Calculated properties

| Crystal | Theory | Result |
|---|---|---|
| Ge0.90625Sn0.09375/Si0.1875Ge0.8125 heterojunction, strained to Ge (001) | HSE06 with spin–orbit coupling | conduction band offset E_c(Si0.1875Ge0.8125) − E_c(Ge0.90625Sn0.09375) 0.0493 eV; valence band offset E_v(Ge0.90625Sn0.09375) − E_v(Si0.1875Ge0.8125) 0.316 eV; calculated band gap of Ge0.90625Sn0.09375 0.459 eV; calculated band gap of Si0.1875Ge0.8125 0.824 eV |
| ZnTe/MgSe0.75Te0.25 on Zn0.5625Cd0.4375Te(001) | HSE06 with spin–orbit coupling | conduction band offset E_c(MgSe0.75Te0.25) − E_c(ZnTe) -0.0672 eV; valence band offset E_v(ZnTe) − E_v(MgSe0.75Te0.25) 1.09 eV; calculated band gap of ZnTe 1.75 eV; calculated band gap of MgSe0.75Te0.25 2.76 eV |
| Hg0.6875Cd0.3125Te/Zn0.5Cd0.5Te heterojunction, strained to CdTe (001) | HSE06 with spin–orbit coupling | conduction band offset E_c(Zn0.5Cd0.5Te) − E_c(Hg0.6875Cd0.3125Te) 0.986 eV; valence band offset E_v(Hg0.6875Cd0.3125Te) − E_v(Zn0.5Cd0.5Te) 0.246 eV; calculated band gap of Hg0.6875Cd0.3125Te 0.105 eV; calculated band gap of Zn0.5Cd0.5Te 1.34 eV |
| In0.3125Ga0.6875As0.8125Sb0.1875/In0.125Al0.5625Ga0.3125As0.375Sb0.625 heterojunction, strained to InP (001) | HSE06 with spin–orbit coupling | conduction band offset E_c(In0.125Al0.5625Ga0.3125As0.375Sb0.625) − E_c(In0.3125Ga0.6875As0.8125Sb0.1875) 0.927 eV; valence band offset E_v(In0.3125Ga0.6875As0.8125Sb0.1875) − E_v(In0.125Al0.5625Ga0.3125As0.375Sb0.625) -0.146 eV; calculated band gap of In0.3125Ga0.6875As0.8125Sb0.1875 0.513 eV; calculated band gap of In0.125Al0.5625Ga0.3125As0.375Sb0.625 1.29 eV |
| GaAs0.625Sb0.375/In0.5Ga0.5As heterojunction, strained to In0.375Al0.625As (001) | HSE06 with spin–orbit coupling | conduction band offset E_c(In0.5Ga0.5As) − E_c(GaAs0.625Sb0.375) -0.366 eV; valence band offset E_v(GaAs0.625Sb0.375) − E_v(In0.5Ga0.5As) 0.304 eV; calculated band gap of GaAs0.625Sb0.375 0.766 eV; calculated band gap of In0.5Ga0.5As 0.703 eV |
| In0.25Ga0.75As/In0.3125Al0.4375Ga0.25As heterojunction, strained to In0.25Ga0.75As (001) | HSE06 with spin–orbit coupling | conduction band offset E_c(In0.3125Al0.4375Ga0.25As) − E_c(In0.25Ga0.75As) 0.378 eV; valence band offset E_v(In0.25Ga0.75As) − E_v(In0.3125Al0.4375Ga0.25As) 0.220 eV; calculated band gap of In0.25Ga0.75As 0.883 eV; calculated band gap of In0.3125Al0.4375Ga0.25As 1.48 eV |
| In0.375Ga0.625As0.375Sb0.625/In0.25Al0.75Sb heterojunction, strained to GaSb (001) | HSE06 with spin–orbit coupling | conduction band offset E_c(In0.25Al0.75Sb) − E_c(In0.375Ga0.625As0.375Sb0.625) 0.902 eV; valence band offset E_v(In0.375Ga0.625As0.375Sb0.625) − E_v(In0.25Al0.75Sb) 0.0759 eV; calculated band gap of In0.375Ga0.625As0.375Sb0.625 0.284 eV; calculated band gap of In0.25Al0.75Sb 1.26 eV |
| In0.875Ga0.125As/In0.375Al0.625As0.125Sb0.875 heterojunction, strained to In0.875Al0.125As (001) | HSE06 with spin–orbit coupling | conduction band offset E_c(In0.375Al0.625As0.125Sb0.875) − E_c(In0.875Ga0.125As) 1.31 eV; valence band offset E_v(In0.875Ga0.125As) − E_v(In0.375Al0.625As0.125Sb0.875) -0.461 eV; calculated band gap of In0.875Ga0.125As 0.338 eV; calculated band gap of In0.375Al0.625As0.125Sb0.875 1.18 eV |
| In0.5Al0.1875Ga0.3125As/In0.75Ga0.25P heterojunction, strained to InP (001) | HSE06 with spin–orbit coupling | conduction band offset E_c(In0.75Ga0.25P) − E_c(In0.5Al0.1875Ga0.3125As) 0.154 eV; valence band offset E_v(In0.5Al0.1875Ga0.3125As) − E_v(In0.75Ga0.25P) 0.253 eV; calculated band gap of In0.5Al0.1875Ga0.3125As 0.931 eV; calculated band gap of In0.75Ga0.25P 1.34 eV |
| Zn0.0625Cd0.9375Te/Cd0.125Mg0.875Te heterojunction, strained to CdTe (001) | HSE06 with spin–orbit coupling | conduction band offset E_c(Cd0.125Mg0.875Te) − E_c(Zn0.0625Cd0.9375Te) 0.786 eV; valence band offset E_v(Zn0.0625Cd0.9375Te) − E_v(Cd0.125Mg0.875Te) 0.586 eV; calculated band gap of Zn0.0625Cd0.9375Te 1.27 eV; calculated band gap of Cd0.125Mg0.875Te 2.64 eV |
| In0.5Al0.3125Ga0.1875As/Al0.0625Ga0.9375As0.5Sb0.5 heterojunction, strained to InP (001) | HSE06 with spin–orbit coupling | conduction band offset E_c(Al0.0625Ga0.9375As0.5Sb0.5) − E_c(In0.5Al0.3125Ga0.1875As) 0.262 eV; valence band offset E_v(In0.5Al0.3125Ga0.1875As) − E_v(Al0.0625Ga0.9375As0.5Sb0.5) -0.551 eV; calculated band gap of In0.5Al0.3125Ga0.1875As 1.11 eV; calculated band gap of Al0.0625Ga0.9375As0.5Sb0.5 0.824 eV |
| In0.5625Ga0.4375As/In0.25Ga0.75As on In0.25Ga0.75As(001) | HSE06 with spin–orbit coupling | conduction band offset E_c(In0.25Ga0.75As) − E_c(In0.5625Ga0.4375As) 0.129 eV; valence band offset E_v(In0.5625Ga0.4375As) − E_v(In0.25Ga0.75As) 0.105 eV; calculated band gap of In0.5625Ga0.4375As 0.648 eV; calculated band gap of In0.25Ga0.75As 0.883 eV |